First-principles data

Task: estimate the r2SCAN meta-GGA result for Ag₅F₆ (space group C2/m, No. 12).
Answer: absorptive part of the interband relative permittivity at 0.5 eV 11, absorptive part of the interband relative permittivity at 0.75 eV 2.0, absorptive part of the interband relative permittivity at 1 eV 1.0, absorptive part of the interband relative permittivity at 1.25 eV 0.94, absorptive part of the interband relative permittivity at 1.5 eV 0.68 and absorptive part of the interband relative permittivity at 2 eV 0.37

Task: estimate the r2SCAN meta-GGA result for KRh₂SbAs (space group I4mm, No. 107).
Answer: absorptive part of the interband relative permittivity at 0.5 eV 9.5, absorptive part of the interband relative permittivity at 0.75 eV 9.8, absorptive part of the interband relative permittivity at 1 eV 8.7, absorptive part of the interband relative permittivity at 1.25 eV 10, absorptive part of the interband relative permittivity at 1.5 eV 8.7 and absorptive part of the interband relative permittivity at 2 eV 12

Task: estimate the r2SCAN meta-GGA result for FeZnSb2 (space group P-3m1).
Answer: absorptive part of the interband relative permittivity at 0.5 eV 64, absorptive part of the interband relative permittivity at 0.75 eV 43, absorptive part of the interband relative permittivity at 1 eV 37, absorptive part of the interband relative permittivity at 1.25 eV 37, absorptive part of the interband relative permittivity at 1.5 eV 33 and absorptive part of the interband relative permittivity at 2 eV 25

Q: What does r2SCAN meta-GGA give for Sc₂Pt₅Au (space group Pbam, No. 55)?
A: The absorptive part of the interband relative permittivity at 0.5 eV is 26, the absorptive part of the interband relative permittivity at 0.75 eV is 21, the absorptive part of the interband relative permittivity at 1 eV is 14, the absorptive part of the interband relative permittivity at 1.25 eV is 14, the absorptive part of the interband relative permittivity at 1.5 eV is 18 and the absorptive part of the interband relative permittivity at 2 eV is 43.

Task: estimate the r2SCAN meta-GGA result for Ca₂Rh₃P₃ (space group Pmmn, No. 59).
Answer: absorptive part of the interband relative permittivity at 0.5 eV 51, absorptive part of the interband relative permittivity at 0.75 eV 32, absorptive part of the interband relative permittivity at 1 eV 26, absorptive part of the interband relative permittivity at 1.25 eV 23, absorptive part of the interband relative permittivity at 1.5 eV 21 and absorptive part of the interband relative permittivity at 2 eV 17

Task: estimate the r2SCAN meta-GGA result for MgZn3 (space group P63/mmc).
Answer: absorptive part of the interband relative permittivity at 0.5 eV 93, absorptive part of the interband relative permittivity at 0.75 eV 68, absorptive part of the interband relative permittivity at 1 eV 81, absorptive part of the interband relative permittivity at 1.25 eV 83, absorptive part of the interband relative permittivity at 1.5 eV 72 and absorptive part of the interband relative permittivity at 2 eV 26

Task: estimate the r2SCAN+rVV10 result for Bi₂Te (space group I4₁/amd, No. 141).
Answer: absorptive part of the interband relative permittivity at 0.5 eV 103, absorptive part of the interband relative permittivity at 0.75 eV 44, absorptive part of the interband relative permittivity at 1 eV 27, absorptive part of the interband relative permittivity at 1.25 eV 23, absorptive part of the interband relative permittivity at 1.5 eV 26 and absorptive part of the interband relative permittivity at 2 eV 20

Q: What does r2SCAN meta-GGA give for SrRhZn₂Ga (space group P4/mmm, No. 123)?
A: The absorptive part of the interband relative permittivity at 3 eV is 15 and the absorptive part of the interband relative permittivity at 5 eV is 7.6.

Task: estimate the r2SCAN meta-GGA result for Sr₂Pt₄Ge₃Sb (space group P4̄m2, No. 115).
Answer: absorptive part of the interband relative permittivity at 3 eV 6.6 and absorptive part of the interband relative permittivity at 5 eV 7.0

Task: estimate the r2SCAN+rVV10 result for Y₆Te₃Se₂S (space group C2/m, No. 12).
Answer: absorptive part of the interband relative permittivity at 3 eV 3.3 and absorptive part of the interband relative permittivity at 5 eV 7.6

Q: What does r2SCAN meta-GGA give for Tm₅Ru₂ (space group C2/c, No. 15)?
A: The absorptive part of the interband relative permittivity at 0.5 eV is 71, the absorptive part of the interband relative permittivity at 0.75 eV is 47, the absorptive part of the interband relative permittivity at 1 eV is 34, the absorptive part of the interband relative permittivity at 1.25 eV is 24, the absorptive part of the interband relative permittivity at 1.5 eV is 21 and the absorptive part of the interband relative permittivity at 2 eV is 21.

Task: estimate the r2SCAN meta-GGA result for SrCo₃Ge₂ (space group P6₃/mmc, No. 194).
Answer: absorptive part of the interband relative permittivity at 0.5 eV 63, absorptive part of the interband relative permittivity at 0.75 eV 30, absorptive part of the interband relative permittivity at 1 eV 37, absorptive part of the interband relative permittivity at 1.25 eV 25, absorptive part of the interband relative permittivity at 1.5 eV 21 and absorptive part of the interband relative permittivity at 2 eV 12

Q: What does r2SCAN meta-GGA give for TiPd₉In₂ (space group P4/mmm, No. 123)?
A: The absorptive part of the interband relative permittivity at 3 eV is 16 and the absorptive part of the interband relative permittivity at 5 eV is 5.4.

Task: estimate the r2SCAN meta-GGA result for La2CoIrN (space group P4/mmm).
Answer: absorptive part of the interband relative permittivity at 0.5 eV 32, absorptive part of the interband relative permittivity at 0.75 eV 38, absorptive part of the interband relative permittivity at 1 eV 36, absorptive part of the interband relative permittivity at 1.25 eV 28, absorptive part of the interband relative permittivity at 1.5 eV 21 and absorptive part of the interband relative permittivity at 2 eV 23

Task: estimate the r2SCAN meta-GGA result for Cu2Ge (space group Pnma).
Answer: absorptive part of the interband relative permittivity at 0.5 eV 94, absorptive part of the interband relative permittivity at 0.75 eV 76, absorptive part of the interband relative permittivity at 1 eV 58, absorptive part of the interband relative permittivity at 1.25 eV 36, absorptive part of the interband relative permittivity at 1.5 eV 27 and absorptive part of the interband relative permittivity at 2 eV 13

Q: What does r2SCAN meta-GGA give for Sr₃Pd₄Sn₂As₂ (space group P3̄m1, No. 164)?
A: The absorptive part of the interband relative permittivity at 3 eV is 11 and the absorptive part of the interband relative permittivity at 5 eV is 4.5.